- aqueous cleavage of the Hf-N bond of Hf(NH2)3-NHHf(NH2)3 (a cluster model of a nitrogen-rich nitride of Hf) by OH⁻, hydrolysis in 1 M etchant with 3 extra explicit solvent waters: ωB97M-V/SMD//B3LYP-D4 (remark: this method missed its lab check; the change with temperature is unreliable; the metal has fewer neighbors than in many solids, so may react far more easily than its film; the metal may hold too few waters; ωB97M-V's barriers on metals are below measured ones; forms with a further bridge, which can be much lower, were left out) overall free-energy barrier ΔG‡ (80 °C, largest climb from the reactants or any earlier minimum) 60.7 kJ mol⁻¹, log10 of the reaction rate per bond in 1/s from the Eyring equation at 80 °C with 1 M etchant 3.9
- aqueous-phase scission of the zirconium–oxygen bond in ZrF₃-OZr(OH)₃ (a molecular model for ZrO₂) by H₂O₂ (whose oxygen–oxygen bond stays intact), 1 M etchant, 3 more waters treated explicitly, bond from the metal to the incoming group forms first: ωB97M-V/SMD//B3LYP-D4 (remark: this method missed its lab check; the change with temperature is unreliable; the metal has fewer neighbors than in many solids, so may react far more easily than its film; the metal may hold too few waters; ωB97M-V's barriers on metals are below measured ones; forms with a further bridge, which can be much lower, were left out) overall free-energy barrier ΔG‡ (80 °C, largest climb from the reactants or any earlier minimum) 57.5 kJ mol⁻¹, log10 of the reaction rate per bond in 1/s from the Eyring equation at 80 °C with 1 M etchant 4.4
- cleavage of the Ga–O bond by HF in water for the GaCl₂(H₂O)-OGa(OH)₂(H₂O) cluster model of Ga₂O₃, 1 M etchant, 3 more waters treated explicitly, bond from the metal to the incoming group forms first: ωB97M-V/SMD//B3LYP-D4 (remark: this method missed its lab check; the change with temperature is unreliable; the metal has fewer neighbors than in many solids, so may react far more easily than its film; the metal may hold too few waters; ωB97M-V's barriers on metals are below measured ones; forms with a further bridge, which can be much lower, were left out) overall free-energy barrier ΔG‡ (80 °C, largest climb from the reactants or any earlier minimum) 22.5 kJ mol⁻¹, log10 of the reaction rate per bond in 1/s from the Eyring equation at 80 °C with 1 M etchant 9.5
- oxidation of the Ge-Ge bond in the GeH(OH)₂-GeH₃ cluster (a model for germanium) by H₂O₂ in the presence of HCl in aqueous medium, microsolvated by 3 additional waters, 1 M etchant with its components preassociated, oxidation via a stepwise route: ωB97M-V/SMD//B3LYP-D4 (remark: this method missed its lab check; the change with temperature is unreliable; B3LYP-D4 and ωB97M-V disagree, so the saddle may be misplaced; probably too high, as this functional overestimates saddles with a long O-O bond; ωB97M-V's barriers for Ge and SiGe are far above those from measured etch rates) overall free-energy barrier ΔG‡ (80 °C, largest climb from the reactants or any earlier minimum) 151.7 kJ mol⁻¹, log10 of the per-bond transition state theory rate in s⁻¹ at 80 °C with 1 M preformed etchant complex -9.6
- cleavage of the Si–O bond in the cluster model Si(NH₂)₃–OSiH₃ of silicon oxynitride by HF₂⁻ and NH₄⁺ in water, 3 additional explicit water molecules, 1 M preassociated etchant, associative pathway: ωB97M-V/SMD//B3LYP-D4 (remark: this method missed its lab check; the change with temperature is unreliable; probably overstates the barrier, as another protonated group would leave first) Gibbs energy of activation at 80 °C taken as the largest increase from the reactants or any preceding minimum on or off the reaction path 95.3 kJ mol⁻¹, log10 of the per-bond transition state theory rate in s⁻¹ at 80 °C with 1 M preformed etchant complex -1.2
- aqueous oxidation of the Si-Si bond of SiH(OH)-SiH2 in the ring SiH(OH)(SiH2)3 (a cluster model of amorphous silicon) by HO2⁻, stepwise oxidation mechanism, 3 additional explicit waters, etchant concentration 1 mol/L: ωB97M-V/SMD//B3LYP-D4 (remark: this method missed its lab check; the change with temperature is unreliable) Gibbs energy of activation at 80 °C taken as the largest increase from the reactants or any preceding minimum on or off the reaction path 42.2 kJ mol⁻¹, log10 of the reaction rate per bond in 1/s from the Eyring equation at 80 °C with 1 M etchant 6.6
- aqueous cleavage of the Si-O bond of SiF-O at a corner of the prism Si6O9, on the edge between its two triangles, whose other corners bear H (a cluster model of SiO2) by F⁻, 3 additional explicit H₂O, etchant at 1 mol L⁻¹, associative reaction path: ωB97M-V/SMD//B3LYP-D4 (remark: this method missed its lab check; the change with temperature is unreliable) overall free-energy barrier ΔG‡ (80 °C, largest climb from the reactants or any earlier minimum) 61.7 kJ mol⁻¹, log10 of the reaction rate per bond in 1/s from the Eyring equation at 80 °C with 1 M etchant 3.7
- the aqueous cleavage of the Si-N bond of Si(NH2)(OH)2-N(SiH3)2 (a cluster model of silicon nitride) by HF with HCl, 3 further explicit waters, etchant at 1 mol/L, its parts already together, associative path: ωB97M-V/SMD//B3LYP-D4 (remark: this method missed its lab check; the change with temperature is unreliable; probably overstates the barrier, as another protonated group would leave first; ωB97M-V's Si-N barriers are far below those from measured etch rates) overall free-energy barrier ΔG‡ (80 °C, largest climb from the reactants or any earlier minimum) 23.6 kJ mol⁻¹, log10 of the per-bond transition state theory rate in s⁻¹ at 80 °C with 1 M preformed etchant complex 9.4
- silicon nitride Si-N scission by OH⁻ with N(CH₃)₄⁺ (aqueous, cluster model Si(OH)₃-NHSi(OH)₃), 3 additional explicit water molecules, 1 M preassociated etchant, associative pathway: ωB97M-V/SMD//B3LYP-D4 (remark: this method missed its lab check; the change with temperature is unreliable; ωB97M-V's Si-N barriers are far below those from measured etch rates) overall free-energy barrier ΔG‡ (80 °C, largest climb from the reactants or any earlier minimum) 57.5 kJ mol⁻¹, log10 of the per-bond transition state theory rate in s⁻¹ at 80 °C with 1 M preformed etchant complex 4.4
- the aqueous cleavage of the Si-Cl bond of Si(SiH3)3-Cl (a cluster model of silicon after a halogen's etch) by HF2⁻, 1 further explicit water, etchant at 1 mol/L, associative path: ωB97M-V/SMD//B3LYP-D4 (remark: this method missed its lab check; the change with temperature is unreliable; with so few waters the barrier may be far off) overall free-energy barrier ΔG‡ (80 °C, largest climb from the reactants or any earlier minimum) 24.2 kJ mol⁻¹, log10 of the reaction rate per bond in 1/s from the Eyring equation at 80 °C with 1 M etchant 9.3
- the aqueous cleavage of the Sn-O bond of Sn(CH3)(OH)2-OSn(OH)2CH3 (a cluster model of a tin-oxo resist) by HF2⁻, 3 further explicit waters, etchant at 1 mol/L, a path on which the metal first binds the new group: ωB97M-V/SMD//B3LYP-D4 (remark: this method missed its lab check; the change with temperature is unreliable; the metal has fewer neighbors than in many solids, so may react far more easily than its film; the metal may hold too few waters; ωB97M-V's barriers on metals are below measured ones; forms with a further bridge, which can be much lower, were left out) overall free-energy barrier ΔG‡ (80 °C, largest climb from the reactants or any earlier minimum) 26.8 kJ mol⁻¹, log10 of the reaction rate per bond in 1/s from the Eyring equation at 80 °C with 1 M etchant 8.9
- cleavage of the Ga–N bond by HCl in water for the Ga(OH)F(H₂O)-NHGa(OH)₂(H₂O) cluster model of GaN, 3 extra explicit H2O, [preassociated etchant] = 1 M, via initial coordination of the entering group to the metal: ωB97M-V/SMD//B3LYP-D4 (remark: this method missed its lab check; the change with temperature is unreliable; the metal has fewer neighbors than in many solids, so may react far more easily than its film; the metal may hold too few waters; ωB97M-V's barriers on metals are below measured ones; forms with a further bridge, which can be much lower, were left out) overall free-energy barrier ΔG‡ (80 °C, largest climb from the reactants or any earlier minimum) 55.3 kJ mol⁻¹, log10 of the per-bond transition state theory rate in s⁻¹ at 80 °C with 1 M preformed etchant complex 4.7
- Ti–N bond scission by HCl(aq) in the Ti(OH)₃-NH₂ cluster model of an oxidized Ti nitride surface, 3 extra explicit H2O, [preassociated etchant] = 1 M, via initial coordination of the entering group to the metal: ωB97M-V/SMD//B3LYP-D4 (remark: this method missed its lab check; the change with temperature is unreliable; the metal has fewer neighbors than in many solids, so may react far more easily than its film; the metal may hold too few waters; ωB97M-V's barriers on metals are below measured ones) overall free-energy barrier ΔG‡ (80 °C, largest climb from the reactants or any earlier minimum) 44.3 kJ mol⁻¹, log10 of the per-bond transition state theory rate in s⁻¹ at 80 °C with 1 M preformed etchant complex 6.3
- aqueous-phase scission of the aluminum–oxygen bond in AlCl₂(H₂O)-OAl(OH)₂(H₂O) (a molecular model for Al₂O₃) by H₂O₂ (whose oxygen–oxygen bond stays intact), 1 M etchant, 3 more waters treated explicitly, bond from the metal to the incoming group forms first: ωB97M-V/SMD//B3LYP-D4 (remark: this method missed its lab check; the change with temperature is unreliable; the metal has fewer neighbors than in many solids, so may react far more easily than its film; the metal may hold too few waters; ωB97M-V's barriers on metals are below measured ones; forms with a further bridge, which can be much lower, were left out) overall free-energy barrier ΔG‡ (80 °C, largest climb from the reactants or any earlier minimum) 53.1 kJ mol⁻¹, log10 of the reaction rate per bond in 1/s from the Eyring equation at 80 °C with 1 M etchant 5.0
- cleavage of the W–O bond by HCl in water for the WO₂(OH)-OWO₂OH cluster model of WO₃, 3 extra explicit H2O, [preassociated etchant] = 1 M, via initial coordination of the entering group to the metal: ωB97M-V/SMD//B3LYP-D4 (remark: this method missed its lab check; the change with temperature is unreliable; the metal has fewer neighbors than in many solids, so may react far more easily than its film; the metal may hold too few waters; ωB97M-V's barriers on metals are below measured ones; forms with a further bridge, which can be much lower, were left out) overall free-energy barrier ΔG‡ (80 °C, largest climb from the reactants or any earlier minimum) 47.8 kJ mol⁻¹, log10 of the per-bond transition state theory rate in s⁻¹ at 80 °C with 1 M preformed etchant complex 5.8
- Si–N bond-breaking reaction of Si(NHSiH₃)(OH)₂-NHSiH₃ (a cluster representing silicon nitride) with HF and HCl in water, 3 additional explicit water molecules, 1 M preassociated etchant, associative pathway: ωB97M-V/SMD//B3LYP-D4 (remark: this method missed its lab check; the change with temperature is unreliable; ωB97M-V's Si-N barriers are far below those from measured etch rates) overall free-energy barrier ΔG‡ (80 °C, largest climb from the reactants or any earlier minimum) 33.0 kJ mol⁻¹, log10 of the per-bond transition state theory rate in s⁻¹ at 80 °C with 1 M preformed etchant complex 8.0